Computed values

When the gas-phase dissociative electron attachment e⁻ + Ir(C5Me5)(CO)2 → Ir(CO)2 + C5Me5⁻ is calculated with r²SCAN-D4//ωB97X-D3(BJ) (remark: not checked against measurements), the thermochemical onset at 0 K is 2.92 eV.
We ran scalar-relativistic ωB97M-V on the Cs + Cs system (two neutral atoms in free space) (lowest state found, impact parameter b = 0, vs. E_cm) (remark: not checked against measurements) and found that its distance of closest approach at 1 eV is 2.911 Å, its distance of closest approach at 3 eV is 2.563 Å, its distance of closest approach at 10 eV is 2.165 Å, its distance of closest approach at 30 eV is 1.799 Å, its distance of closest approach at 100 eV is 1.396 Å and its distance of closest approach at 300 eV is 1.052 Å.
We ran r²SCAN on r²SCAN+rVV10 geometries on an N atom (in C4H12NSi; bonded to 2 C and Si, and to Hf of the surface) of the adsorbed product of the step O-H* + SiMe2(NMe2)2 → O-SiMe2(NMe2)* + HNMe2 on hydroxylated m-HfO2(-111) slab with 2.3 singly coordinated and 2.3 bridge-bonded OH groups per nm² of surface (areal coverage of 0.76 per square nanometer) (remark: the product may have lower forms) and found that its Bader charge on N in the ground state is -1.48 e, its Bader charge on N in the core-hole state, including the charge of the hole is -1.31 e and its gain in QTAIM electron population of the adsorbate due to the core hole (exaggerates the charge transfer) is 0.18.
When the reaction CH3NCH* → CH3N* + CH* on Al/Sc-terminated Al3Sc(111) is calculated with optB88-vdW//rev-vdW-DF2 (remark: not checked against measurements), the energy of reaction with all species adsorbed separately is -0.72 eV.